Computed values

## boron at the coincidence-lattice interface of rhodium (111) with the (0001) face of β-phase Si3N4, energetically preferred site, 1.56 nm² of interface per solute atom, 25:3 surface cells matched at 30°, mismatch strain of 2% and 2% taken up by Si3N4
r²SCAN results
remark: an idealized interface, with no sites tried inside the Si3N4
shortest B-N distance from the solute: 1.40 Å
Bader charge of the B solute: 1.12 e
Voronoi volume of the B solute: 10.1 Å³